First-principles data

* BeMg$_{3}$As$_{2}$O (space group P4/mmm, tetragonal): HSE formation energy -0.79 eV/atom
* Mn$_{4}$Fe (space group I4/m, tetragonal), at 4 GPa: r²SCAN+SOC calculated band gap 0.00 eV